Within ωB97M-V//ωB97X-D3(BJ), gaseous Fe(CO)2(NH3) (name: amminedicarbonyliron) (remark: not checked against measurements; spin-contaminated) is found to have an ionization energy (adiabatic) of 5.66 eV.
Within PBE0-D3(BJ)//ωB97X-D3(BJ), the gas-phase dissociative electron attachment e⁻ + ZrCp2Cl2 → ZrCpCl2 + Cp⁻ (remark: not checked against measurements) is found to have an E$_{th}$ (thermochemical, 0 K) of 1.93 eV.
an isolated pair of neutral Sc and Tc atoms (lowest electronic state found, positive if the Tc end is positive) was studied in scalar-relativistic r2SCAN, where its dipole moment with the atoms 0.6 Å apart equals -4.08 D, its dipole moment with the atoms 0.7 Å apart equals -2.83 D, its dipole moment with the atoms 0.8 Å apart equals -1.60 D, its dipole moment with the atoms 0.9 Å apart equals 0.45 D, its dipole moment with the atoms 1 Å apart equals 1.27 D and its dipole moment with the atoms 1.1 Å apart equals 1.04 D.
PrScO$_{3}$ (ilmenite type) (fully relaxed) was studied in LDA (remark: not checked against measurements; the ilmenite-type cell's phonons weren't tested), where its relative phase energy E − E(perovskite) equals 712.4 meV per formula unit.
An O atom (bonded to 3 In and 1 Zn at 1.97 to 2.35 Å) in amorphous In-Ga-Zn-O (In:Ga:Zn = 3:1:2) (non-defective cell, melt-quench realization 5) was studied in r²SCAN (remark: such values missed their lab check; a learned potential made the glass), where its C_Q (e²qQ/h) of ¹⁷O equals -1.30 MHz and its quadrupolar asymmetry parameter η$_{Q}$ equals 0.08.
Within rev-vdW-DF2, Ga substituting for one Rh atom at a depth of 4.3 Å in Al/Rh-terminated RhAl(110) is found to have a Ga z-coordinate relative to the top atoms of the clean slab (positive towards vacuum) of -4.22 angstrom, a Ga displacement from the ideal lattice site of 0.11 angstrom, a d$_{min}$(Ga–Al) of 2.66 angstrom, a d$_{min}$(Ga–Rh) of 2.83 angstrom, a Bader charge on Ga of -0.49 e and a largest host-lattice atomic displacement u$_{max}$ of 0.14 angstrom.
Within harmonic transition-state theory on rev-vdW-DF2, the reaction Ru(cymene)(chd)* → Ru(cyclo[C(C(CH3)2)CHCHC(CH3)CHCH])(chd)* + H* on Ru(0001) (chd: 1,3-cyclohexadiene, cymene: p-cymene) (remark: this method missed its lab check on barriers) is found to have a log10 of the forward rate constant in s⁻¹ at 200 °C of 11.4, a log10 of the forward rate constant in s⁻¹ at 300 °C of 11.7, a log10 of the forward rate constant in s⁻¹ at 400 °C of 11.9 and a log₁₀ of the surface reaction probability per collision from the gas phase at 300 °C of 0.0.
The reaction H* + H* → H2(g) (recombinative desorption) at the two atoms of one dimer (Ge-H and Ge-H) on otherwise clean Ge(001)-2×1 with its in-plane lattice constant strained by −3.0% (2.41 nm² surface cell) was studied in transition-state theory on RPBE//r2SCAN+rVV10 (remark: r2SCAN+rVV10 missed its lab check on barriers; a higher saddle may lie on the way; other bonds change too; the surface rearranged as it relaxed), where its log₁₀ of the first-order rate constant for barrier crossing at 300 °C, in s⁻¹ equals -0.9, its log₁₀ of the first-order rate constant for barrier crossing at 400 °C, in s⁻¹ equals 1.3 and its log₁₀ of the first-order rate constant for barrier crossing at 500 °C, in s⁻¹ equals 2.9.
The ligand transfer F* + Si(CH3)4 → CH3* + SiF(CH3)3, which hands CH3 to a top Hf atom (originally bonded to 5 F and 3 O) on fluorinated m-HfO$_{2}$(-111), F areal density 18.3 × 10¹⁴ cm⁻² (1.31 nm² surface cell) was studied in HSE06-D3(BJ)//r2SCAN+rVV10 (remark: r2SCAN+rVV10 missed its lab check on barriers; a higher saddle may lie on the way; other bonds change too; the product has a lower form; the starting site has a lower form; the surface is metastable, as it has a lower form), where its effective activation energy E$_{a}$,eff (largest uphill climb from any state to a later one, desorption included) equals 1.81 eV.
a cluster of 4 Ag atoms on adsorbate-free Si(100) in the p(2×2) buckled-dimer reconstruction (most stable cluster geometry obtained, surface reaction not included) was studied in HSE06+D3(BJ)//r2SCAN+rVV10 (remark: the same calculation in r2SCAN+rVV10 missed its lab check; may include a change of the surface itself; the program warned about an electronic state), where its energy per atom to break the cluster up completely into isolated adatoms on the surface equals 0.13 eV.
D022 TaNi3 (I4/mmm) (averaged over orientations, single crystal with fully diffuse surfaces) was studied in RPBE + a Boltzmann size-effect model (remark: not checked against measurements; its bulk resistivity comes from a calculation that missed its lab check), where its 295 K resistivity of a 5 nm-thick film equals 24.2 μΩ-cm, its 295 K resistivity of a 10 nm-thick film equals 17.7 μΩ-cm, its 295 K resistivity of a 20 nm-thick film equals 14.1 μΩ-cm and its 295 K resistivity of a 50 nm-thick film equals 11.9 μΩ-cm.
Within LAK on r2SCAN geometries, an O atom (bonded to 1 In and 2 Ga at 1.84 to 2.20 Å) in amorphous In-Ga-Zn oxide (In:Ga:Zn = 1:1:2) (defect-free, quenched sample 5) (remark: such values missed their lab check; a learned potential made the glass) is found to have a C_Q (e²qQ/h) of ¹⁷O of 4.69 MHz.
Within r²SCAN, an O atom (bonded to 2 In and 1 Zn; 2.83 Å from the defect) at an O vacancy holding one H (charge +1; as H on metal; the missing O was bonded to 2 In and 1 Ga; nearest metals In at 2.1 Å, In at 2.4 Å, Zn at 2.6 Å, Ga at 2.7 Å and Zn at 3.1 Å) in amorphous In-Ga-Zn-O (In:Ga:Zn = 2:1:1) (remark: not checked against measurements; a learned potential made the glass; without the cell's charged background, about 0.2 eV higher per unit of positive charge; with the core hole its sign may differ) is found to have an initial-state O 1s binding energy relative to the average for oxygen in the defect-free film of -0.48 eV and a defect-induced initial-state shift in the O 1s binding energy of the same atom of 0.12 eV.
Within ωB97M-V//ωB97X-D3(BJ), gaseous TeCl(OiPr) (name: chloro(isopropoxo)tellurium) (remark: the ion is at best metastable) is found to have a cation energy change on optimisation from the neutral molecule's geometry of -0.26 eV.
The reaction benzaldehyde → C7H5O* + H* (by C-H scission) on bare W(110) (1.13 nm² cell) was studied in r2SCAN+rVV10, where its net Bader charge of the reacting C atom at the TS equals 0.23 e and its net Bader charge of the reacting H atom at the TS equals -0.17 e.
Within rev-vdW-DF2, Cr on Mo's site in free-standing monolayer 2H-MoSe2 (remark: its spin or shape changed in this method; a lower bound, as the guest's own compounds aren't counted; not checked against measurements) is found to have a formation energy of the neutral defect, Mo-rich, relative to body-centred cubic Cr of 0.72 eV and a formation energy of the neutral defect, Se-rich, relative to body-centred cubic Cr of -1.13 eV.
Cu(111): Si$_{2}$H$_{6}$* → 2 SiH$_{3}$* was studied in harmonic transition-state theory on optB88-vdW//rev-vdW-DF2 (remark: the same calculation in rev-vdW-DF2 missed its lab check on barriers; it probably has a faster way to split), where its log10 of the reverse reaction rate per site in s⁻¹ at unit coverages and 300 °C equals 9.6 and its log₁₀ of the surface reaction probability per collision from the gas phase at 300 °C equals 0.0.
Within HSE06 ΔSCF on r2SCAN geometries, an O atom (of a hydroxyl; neighbours Ga at 1.93 Å (which has 5 O), Ga at 1.96 Å (5 O); H at 0.981 Å; 0.98 Å from the defect) at interstitial H (charge -1; as a hydroxyl; nearest metals Ga at 2.4 Å, Ga at 2.5 Å, Ga at 2.5 Å, Ga at 2.6 Å and Ga at 2.7 Å) in amorphous Ga2O3 (remark: a learned potential made the glass; metals trap two of the electrons, and in HSE06 such forms are almost never as stable as charge +1; includes a lasting rearrangement of the glass; without the cell's charged background, about 0.2 eV higher per unit of positive charge) is found to have a core-electron binding energy shift ΔCEBE of O 1s from the O mean in the defect-free film of 0.18 eV.
The reaction MoO2Cl2 → MoO2Cl* + Cl* at a full inhibitor layer of ethanethiol (bound by EtSH → C2H5S* + ½ H2; 5.0 per nm²), less one molecule per cell, on clean TiN(100) surface (surface cell area 1.78 nm², p = 10 Pa) was studied in transition-state theory on r2SCAN+rVV10 (remark: not checked against measurements; from a constrained structure, not a true saddle; its electronic state is in doubt; the inhibitors move aside, over an unknown barrier; with estimated vibrations), where its Arrhenius activation energy E$_{a}$ with the adsorbed state as initial state, T = 400 °C equals 0.86 eV, its log10 A (s⁻¹), reaction from the adsorbed state, 400 °C equals 13.2, its log10 k$_{fwd}$ (k$_{fwd}$ in s⁻¹, adsorbed reactant) at 400 °C equals 6.8 and its log10(forward TOF / s⁻¹) at 400 °C, without the back reaction equals 4.2.
Within detailed balance with unit sticking on RPBE//rev-vdW-DF2, CH$_{2}$NH adsorbate on Al$_{3}$Ti(110), Al-terminated (remark: the same calculation in rev-vdW-DF2 missed its lab check on binding energies) is found to have a log10 k$_{des}$ (s⁻¹) at 200 °C of 9.8, a log10 k$_{des}$ (s⁻¹) at 300 °C of 11.2 and a log10 k$_{des}$ (s⁻¹) at 400 °C of 12.1.
tantalum (Im-3m, No. 229) (under uniaxial compression along [110], all other stress components relaxed) was studied in r²SCAN, where its d(Ta–Ta) of the most stretched bond at a compressive strain of 0% equals 3.303 angstrom, its d(Ta–Ta) of the most stretched bond at a compressive strain of 0.8% equals 3.316 angstrom, its d(Ta–Ta) of the most stretched bond at a compressive strain of 2% equals 3.336 angstrom, its d(Ta–Ta) of the most stretched bond at a compressive strain of 4% equals 3.371 angstrom, its d(Ta–Ta) of the most stretched bond at a compressive strain of 6% equals 3.407 angstrom and its d(Ta–Ta) of the most stretched bond at a compressive strain of 8% equals 3.452 angstrom.
Within HSE, a Si dangling bond (backed by three O) with added OH near the interface of SiO2 on the polar faces of 4H-SiC (4.6 Å into the amorphous SiO2 from interface 1, the Si face, (0001), of 4H-SiC against SiO2) (remark: one site in one model; the site was built around H, so may be tight; a lower structure may be missing; not checked against measurements) is found to have a binding energy with respect to a gas-phase OH radical, positive when bound, with charge q = 0 before and after of 5.86 eV, a binding energy (positive if bound) relative to a free OH radical (Fermi level at the VBM of 4H-SiC) of 3.80 eV, a binding energy (positive if bound) relative to a free OH radical (Fermi level at mid-gap of 4H-SiC) of 5.37 eV and a binding energy (positive if bound) relative to a free OH radical (Fermi level at the CBM of 4H-SiC) of 5.83 eV.
Within PBE0-D3(BJ) on r2SCAN+rVV10 geometries, the reaction Si-H + H2O → Si-OH + H2 of one molecule with one Si-H bond in hydrogenated a-Si containing 10 atomic percent hydrogen (represented by H$_{12}$Si$_{108}$) (at one 1.49 Å bond picked as typical, with the attacked Si bonded to H at 1.49, H at 1.49, Si at 2.30 and Si at 2.30 Å, and the leaving H to 1 Si) (remark: a learned potential made the glass) is found to have a computed Γ-point band gap of the cell before the molecule is introduced of 2.33 eV, a computed E$_{g}$ (supercell, Γ, pre-reaction complex) of 2.35 eV, a computed zone-center band gap of the transition-state supercell of 2.28 eV and a computed Γ-point electronic gap of the cell in the reaction's final state of 2.33 eV.
Within HSE, Zn$_{7}$Ta$_{6}$ (R-3m, No. 166) (r2SCAN-relaxed structure) is found to have a G/A (ballistic) across (0001) of 0.295 ×10¹⁵ S/m², a G/A (ballistic) across (10-10) of 0.183 ×10¹⁵ S/m², a G/A (ballistic) across (11-20) of 0.182 ×10¹⁵ S/m² and a G/A (ballistic) across (10-11) of 0.187 ×10¹⁵ S/m².